Calculations on Ga₃AuCa₃Ge₂ [P6̄2m] with DFT-r2SCAN yield a field gradient Vzz (Au) of -2.50 ×10²¹ V/m² and a field gradient's asymmetry (Au) of 0.00.
Calculations on Sr3Au2Sn3 [Cmcm] with DFT-r2SCAN yield a field gradient Vzz (Au) of 18.8 ×10²¹ V/m², a field gradient's asymmetry (Au) of 0.26, a quadrupole coupling size (Au) of 249 MHz and a highest NQR line (Au) of 126 MHz.
Calculations on Pt₂MgSc₃ [P4/mmm] with DFT-r2SCAN yield a field gradient Vzz (Pt) of -9.51 ×10²¹ V/m² and a field gradient's asymmetry (Pt) of 0.00.
Calculations on Au₂Li₂RbSb₂ [R3̄m] with r2SCAN+rVV10 yield a field gradient Vzz (Au) of 23.5 ×10²¹ V/m².
Calculations on Pd₂IrTi₃ [P4/mmm] with DFT-r2SCAN yield a field gradient Vzz (Ir) of 7.23 ×10²¹ V/m², a field gradient's asymmetry (Ir) of 0.00, a quadrupole coupling size (Ir) of 143 MHz, a highest NQR line (Ir) of 71.3 MHz and a field gradient Vzz (Pd) of 0.19 ×10²¹ V/m².
Calculations on GeIrSe4 [C2/m] with r2SCAN+rVV10 yield a field gradient Vzz (Ir) of -8.64 ×10²¹ V/m² and a field gradient's asymmetry (Ir) of 0.20.
Calculations on Al₃Au₄Cu [I4/mmm] with DFT-r2SCAN yield a field gradient Vzz (Au) of 5.86 ×10²¹ V/m² and a field gradient's asymmetry (Au) of 0.88.
Calculations on La5Ag4Au [P4/mmm] with DFT-r2SCAN yield a field gradient Vzz (Au) of -3.13 ×10²¹ V/m², a field gradient's asymmetry (Au) of 0.00, a quadrupole coupling size (Au) of 41.3 MHz and a highest NQR line (Au) of 20.7 MHz.